{"compound": "a-InGaZnO4 model prepared by cooling at 3 K/ps", "system": "O atom (bonded to 1 In, 1 Ga and 1 Zn; 3.14 Å from the defect) at an O vacancy holding one H (charge -1; as H on metal; the missing O was bonded to 2 Ga and 1 Zn; nearest metals Ga at 1.6 Å, Zn at 1.7 Å, Ga at 2.1 Å, Ga at 3.1 Å and Zn at 3.5 Å)", "method": "DFT-r2SCAN", "remark": "such values missed their lab check; a learned potential made the glass; it may ionize in a larger cell; metals trap two of the electrons, and in HSE06 such forms are almost never as stable as charge +1", "quadrupole coupling C_Q of ¹⁷O [MHz]": -3.28, "field-gradient asymmetry η": 0.89}